formula; symmetry; method; result
YZnAsO; R-3m; r²SCAN; "distance between the nearest yttrium and oxygen atoms 2.22 angstrom; distance between the nearest zinc and arsenic atoms 2.43 angstrom"
Cl₆CsTiTl; No. 149; r2SCAN+rVV10; "distance between the nearest titanium and chlorine atoms 2.35 angstrom; distance between the nearest thallium and chlorine atoms 3.11 angstrom; distance between the nearest cesium and chlorine atoms 3.40 angstrom"
CrInSe₃; No. 11; r2SCAN+rVV10; "distance between the nearest chromium and selenium atoms 2.53 angstrom; distance between the nearest indium and selenium atoms 2.57 angstrom"
Ge₄La₂NiRh₃; No. 115; r²SCAN; "distance between the nearest nickel and germanium atoms 2.48 angstrom; distance between the nearest rhodium and germanium atoms 2.48 angstrom; distance between the nearest lanthanum and rhodium atoms 3.27 angstrom"
BaRh₄Si₄; No. 87; r²SCAN; "distance between the nearest rhodium and silicon atoms 2.32 angstrom; distance between the nearest barium and silicon atoms 3.49 angstrom"
Br₅CdInSr; No. 15; r2SCAN+rVV10; "distance between the nearest cadmium and bromine atoms 2.61 angstrom; distance between the nearest strontium and bromine atoms 2.94 angstrom; distance between the nearest indium and bromine atoms 3.06 angstrom"
MnO₃Y; No. 11; r2SCAN+U; "distance between the nearest manganese and oxygen atoms 1.89 angstrom; distance between the nearest yttrium and oxygen atoms 2.27 angstrom"
K2Au2NpTe4; C2/m; r2SCAN+rVV10; "distance between the nearest gold and tellurium atoms 2.77 angstrom; distance between the nearest neptunium and tellurium atoms 3.10 angstrom; distance between the nearest potassium and tellurium atoms 3.47 angstrom"
Nb₈Ta; No. 139; r²SCAN; "nearest-neighbour spacing d(Nb–Nb) 2.85 angstrom; distance between the nearest tantalum and niobium atoms 2.87 angstrom"
C₁₄H₁₀O₈; No. 15; r2SCAN+rVV10; "distance between the nearest hydrogen and oxygen atoms 0.99 angstrom; distance between the nearest carbon and hydrogen atoms 1.09 angstrom; distance between the nearest carbon and oxygen atoms 1.23 angstrom; nearest-neighbour spacing d(C–C) 1.36 angstrom"
NaAcOCl2; P4/nmm; r²SCAN; "distance between the nearest actinium and oxygen atoms 2.46 angstrom; distance between the nearest sodium and chlorine atoms 2.67 angstrom"
Hf2Ti3Ge4; P21/c; r²SCAN; "distance between the nearest titanium and germanium atoms 2.53 angstrom; distance between the nearest hafnium and germanium atoms 2.73 angstrom"
HgRbScTe₃; No. 63; r2SCAN+rVV10; "distance between the nearest mercury and tellurium atoms 2.76 angstrom; distance between the nearest scandium and tellurium atoms 2.98 angstrom; distance between the nearest rubidium and tellurium atoms 3.68 angstrom"
CsRb4I5; R-3m; r2SCAN+rVV10; "distance between the nearest rubidium and iodine atoms 3.66 angstrom; distance between the nearest cesium and iodine atoms 3.81 angstrom"
ordered Ga₀.₂₅Al₀.₇₅; No. 139; r²SCAN; "nearest-neighbour spacing d(Al–Al) 2.83 angstrom; distance between the nearest gallium and aluminum atoms 2.83 angstrom"
CdGdRh₄; No. 216; r²SCAN; "nearest-neighbour spacing d(Rh–Rh) 2.61 angstrom; distance between the nearest gadolinium and rhodium atoms 3.08 angstrom; distance between the nearest rhodium and cadmium atoms 3.08 angstrom"
ordered SiSe₁.₅S₀.₅; No. 8; r2SCAN+rVV10; "distance between the nearest silicon and sulfur atoms 2.14 angstrom; distance between the nearest silicon and selenium atoms 2.28 angstrom"
In₆MoO₁₂; No. 148; r²SCAN; "distance between the nearest molybdenum and oxygen atoms 1.92 angstrom; distance between the nearest indium and oxygen atoms 2.07 angstrom"
As₂CrMn; No. 51; r²SCAN; "distance between the nearest chromium and arsenic atoms 2.57 angstrom; distance between the nearest manganese and arsenic atoms 2.59 angstrom"
Al₇Ca₄Cr₂O₂₄SiY₂; No. 1; r2SCAN+U; "distance between the nearest silicon and oxygen atoms 1.63 angstrom; distance between the nearest aluminum and oxygen atoms 1.73 angstrom; distance between the nearest chromium and oxygen atoms 1.81 angstrom; distance between the nearest yttrium and oxygen atoms 2.25 angstrom; distance between the nearest calcium and oxygen atoms 2.28 angstrom"
MgPtRhSn; No. 119; r²SCAN; "distance between the nearest magnesium and platinum atoms 2.78 angstrom; distance between the nearest magnesium and rhodium atoms 2.78 angstrom; distance between the nearest rhodium and tin atoms 2.78 angstrom"
CdCl₆CrCs; No. 149; r2SCAN+U+rVV10; "distance between the nearest chromium and chlorine atoms 2.36 angstrom; distance between the nearest cadmium and chlorine atoms 2.62 angstrom; distance between the nearest cesium and chlorine atoms 3.42 angstrom"
La₃Zn₂; No. 123; r²SCAN; "distance between the nearest lanthanum and zinc atoms 3.21 angstrom; nearest-neighbour spacing d(La–La) 3.70 angstrom"
CrMn₂V₃; No. 123; r²SCAN; "distance between the nearest vanadium and chromium atoms 2.55 angstrom; distance between the nearest vanadium and manganese atoms 2.55 angstrom"